First-principles data

[r2SCAN] alpha-Al2O3 [R-3c], N on O's site next to Zr on Al's site, charge -1, C1 symmetry: ⟨d(N–Al)⟩ over 2 Al neighbors of the defect N = 1.835 angstrom, total magnetic moment (spin contribution) = 1 μB